First-principles data

AgBa$_2$O$_2$F$_2$ in I4/mmm by r²SCAN → bare conduction-electron plasma energy E$_p$ 3.11 eV, minimum principal-axis bare plasma energy ħω_p,min 0.01 eV, lowest bulk plasmon energy 2.08 eV, interband absorption onset energy 1.76 eV, width Δ(ħω) of the transparency band above the plasmon 0.96 eV, solar absorptance of an opaque sample 65 %
MgNiAs in P4/nmm by r²SCAN → bare conduction-electron plasma energy E$_p$ 4.02 eV, minimum principal-axis bare plasma energy ħω_p,min 3.57 eV, lowest bulk plasmon energy 17.52 eV, solar absorptance of an opaque sample 54 %, visible transmittance T$_{vis}$ at a film thickness of 10 nm 46 %, width of the hyperbolic region 0.00 eV
calcium lanthanum indium nitride (Ca$_2$La$_2$In$_2$N) in I4$_1$/amd by r²SCAN → bare conduction-electron plasma energy E$_p$ 2.34 eV, minimum principal-axis bare plasma energy ħω_p,min 1.29 eV, lowest bulk plasmon energy 11.21 eV, solar absorptance of an opaque sample 48 %, visible transmittance T$_{vis}$ at a film thickness of 10 nm 24 %, width of the hyperbolic region 0.00 eV
Ba4Si23 in Pm-3n by r²SCAN → bare conduction-electron plasma energy E$_p$ 1.75 eV, lowest bulk plasmon energy 14.00 eV, solar absorptance of an opaque sample 54 %, visible transmittance T$_{vis}$ at a film thickness of 10 nm 50 %, average interband ε₂ between 800 and 2500 nm 25
Y2PdAl in Fm-3m by r²SCAN → bare conduction-electron plasma energy E$_p$ 4.87 eV, lowest bulk plasmon energy 12.10 eV, plasmonic quality factor −ε$_1$/ε$_2$ at 633 nm 0.06, solar absorptance of an opaque sample 48 %, visible transmittance T$_{vis}$ at a film thickness of 10 nm 44 %, average interband ε₂ between 800 and 2500 nm 15
La-Mg-Pd-Au compound La$_3$Mg$_3$PdAu$_2$ in P-62m by r²SCAN → bare conduction-electron plasma energy E$_p$ 3.58 eV, minimum principal-axis bare plasma energy ħω_p,min 3.36 eV, lowest bulk plasmon energy 11.24 eV, plasmonic quality factor −ε$_1$/ε$_2$ at 633 nm 0.49, solar absorptance of an opaque sample 37 %, visible transmittance T$_{vis}$ at a film thickness of 10 nm 33 %
yttrium palladium oxide (YPd$_6$O$_8$) in Fm-3m by r²SCAN → bare conduction-electron plasma energy E$_p$ 1.32 eV, solar absorptance of an opaque sample 73 %, visible transmittance T$_{vis}$ at a film thickness of 10 nm 49 %, average interband ε₂ between 800 and 2500 nm 1.5
Sr2IrZn3Ga4 in P-4m2 by r²SCAN → bare conduction-electron plasma energy E$_p$ 4.96 eV, minimum principal-axis bare plasma energy ħω_p,min 3.07 eV, lowest bulk plasmon energy 12.82 eV, plasmonic quality factor −ε$_1$/ε$_2$ at 633 nm 1.0, solar absorptance of an opaque sample 34 %, visible transmittance T$_{vis}$ at a film thickness of 10 nm 35 %
Pd-Au-Al compound Pd$_3$Au$_2$Al$_4$ in C2/m by r²SCAN → bare conduction-electron plasma energy E$_p$ 6.80 eV, minimum principal-axis bare plasma energy ħω_p,min 5.91 eV, lowest bulk plasmon energy 17.72 eV, plasmonic quality factor −ε$_1$/ε$_2$ at 633 nm 0.71, solar absorptance of an opaque sample 29 %, visible transmittance T$_{vis}$ at a film thickness of 10 nm 44 %
La-Pd-Au-Zn compound LaPdAuZn in R3m by r²SCAN → bare conduction-electron plasma energy E$_p$ 4.95 eV, minimum principal-axis bare plasma energy ħω_p,min 3.62 eV, lowest bulk plasmon energy 9.01 eV, plasmonic quality factor −ε$_1$/ε$_2$ at 633 nm 0.71, solar absorptance of an opaque sample 37 %, visible transmittance T$_{vis}$ at a film thickness of 10 nm 42 %
Mg-Mo-Ir compound MgMo$_4$Ir$_5$ in P4/mmm by r²SCAN → bare conduction-electron plasma energy E$_p$ 6.50 eV, minimum principal-axis bare plasma energy ħω_p,min 5.04 eV, plasmonic quality factor −ε$_1$/ε$_2$ at 633 nm 0.02, solar absorptance of an opaque sample 33 %, visible transmittance T$_{vis}$ at a film thickness of 10 nm 11 %, width of the hyperbolic region 0.00 eV
magnesium aluminum boride (MgAlB$_4$) in Pbam by r²SCAN → bare conduction-electron plasma energy E$_p$ 5.16 eV, minimum principal-axis bare plasma energy ħω_p,min 3.19 eV, lowest bulk plasmon energy 2.56 eV, interband absorption onset energy 3.38 eV, width Δ(ħω) of the transparency band above the plasmon 0.82 eV, solar absorptance of an opaque sample 45 %
Ti-Pt-Al compound TiPtAl in P-62c by r²SCAN → bare conduction-electron plasma energy E$_p$ 1.46 eV, minimum principal-axis bare plasma energy ħω_p,min 1.06 eV, lowest bulk plasmon energy 15.92 eV, plasmonic quality factor −ε$_1$/ε$_2$ at 633 nm 0.04, solar absorptance of an opaque sample 42 %, visible transmittance T$_{vis}$ at a film thickness of 10 nm 20 %
quaternary Heusler AlCoFeV in F-43m by r²SCAN → bare conduction-electron plasma energy E$_p$ 3.47 eV, lowest bulk plasmon energy 18.16 eV, solar absorptance of an opaque sample 43 %, visible transmittance T$_{vis}$ at a film thickness of 10 nm 12 %, average interband ε₂ between 800 and 2500 nm 23
Zr-Au-Ga compound ZrAuGa in P-6m2 by r²SCAN → bare conduction-electron plasma energy E$_p$ 2.25 eV, minimum principal-axis bare plasma energy ħω_p,min 1.94 eV, lowest bulk plasmon energy 13.94 eV, solar absorptance of an opaque sample 48 %, visible transmittance T$_{vis}$ at a film thickness of 10 nm 16 %, width of the hyperbolic region 0.00 eV
ordered Ti$_2$Ga$_{2.5}$Al$_{0.5}$ in P4/m by r²SCAN → bare conduction-electron plasma energy E$_p$ 3.65 eV, minimum principal-axis bare plasma energy ħω_p,min 3.07 eV, lowest bulk plasmon energy 16.24 eV, solar absorptance of an opaque sample 46 %, visible transmittance T$_{vis}$ at a film thickness of 10 nm 23 %, width of the hyperbolic region 0.00 eV
nickel platinum antimonide (NiPtSb$_4$) in P2/m by r²SCAN → bare conduction-electron plasma energy E$_p$ 3.92 eV, minimum principal-axis bare plasma energy ħω_p,min 3.36 eV, lowest bulk plasmon energy 17.02 eV, solar absorptance of an opaque sample 43 %, visible transmittance T$_{vis}$ at a film thickness of 10 nm 13 %, width of the hyperbolic region 0.00 eV
BaPtGa2 in Cmcm by r²SCAN → bare conduction-electron plasma energy E$_p$ 3.90 eV, minimum principal-axis bare plasma energy ħω_p,min 2.96 eV, lowest bulk plasmon energy 11.71 eV, plasmonic quality factor −ε$_1$/ε$_2$ at 633 nm 0.40, solar absorptance of an opaque sample 43 %, visible transmittance T$_{vis}$ at a film thickness of 10 nm 37 %
La2MgCu3Ge4 in P-4m2 by r²SCAN → bare conduction-electron plasma energy E$_p$ 3.65 eV, minimum principal-axis bare plasma energy ħω_p,min 2.76 eV, lowest bulk plasmon energy 14.24 eV, solar absorptance of an opaque sample 45 %, visible transmittance T$_{vis}$ at a film thickness of 10 nm 24 %, width of the hyperbolic region 0.00 eV
Sc-Co-Ni-Ir compound Sc$_4$Co$_2$NiIr in R-3m by r²SCAN → bare conduction-electron plasma energy E$_p$ 4.29 eV, lowest bulk plasmon energy 13.49 eV, solar absorptance of an opaque sample 49 %, visible transmittance T$_{vis}$ at a film thickness of 10 nm 33 %, width of the hyperbolic region 0.00 eV, average interband ε₂ between 800 and 2500 nm 18
Sc-Ir-Cu-In compound Sc$_2$IrCuIn$_4$ in Amm2 by r²SCAN → bare conduction-electron plasma energy E$_p$ 3.54 eV, minimum principal-axis bare plasma energy ħω_p,min 2.78 eV, lowest bulk plasmon energy 12.95 eV, plasmonic quality factor −ε$_1$/ε$_2$ at 633 nm 0.04, solar absorptance of an opaque sample 44 %, visible transmittance T$_{vis}$ at a film thickness of 10 nm 26 %
AuAg$_2$SiS$_4$ in I-42m by r²SCAN → bare conduction-electron plasma energy E$_p$ 2.05 eV, minimum principal-axis bare plasma energy ħω_p,min 1.24 eV, lowest bulk plasmon energy 16.18 eV, solar absorptance of an opaque sample 76 %, visible transmittance T$_{vis}$ at a film thickness of 10 nm 83 %, width of the hyperbolic region 0.00 eV
Y2Pd3Au4 in C2/m by r²SCAN → bare conduction-electron plasma energy E$_p$ 4.44 eV, minimum principal-axis bare plasma energy ħω_p,min 3.89 eV, lowest bulk plasmon energy 10.67 eV, solar absorptance of an opaque sample 44 %, visible transmittance T$_{vis}$ at a film thickness of 10 nm 30 %, width of the hyperbolic region 0.00 eV
Zr-Be-Tl compound Zr$_2$Be$_2$Tl in Cmmm by r²SCAN → bare conduction-electron plasma energy E$_p$ 3.39 eV, minimum principal-axis bare plasma energy ħω_p,min 2.49 eV, lowest bulk plasmon energy 6.66 eV, solar absorptance of an opaque sample 46 %, visible transmittance T$_{vis}$ at a film thickness of 10 nm 23 %, width of the hyperbolic region 0.00 eV